Calculated properties

Crystal & Symmetry & Theory & Enthalpy of formation [eV/atom] \\
\hline
RbMo2O4 & P1 & DFT (r2SCAN) & -2.1 \\
TiZrCN & R3m, rhombohedral & DFT (r2SCAN) & -1.5 \\
AlGa$_2$Fe$_2$N$_5$ & I$\bar{4}$m2, tetragonal & DFT (r2SCAN) & -0.6 \\
Gd3Si2B2 & Immm & DFT (r2SCAN) & -0.7 \\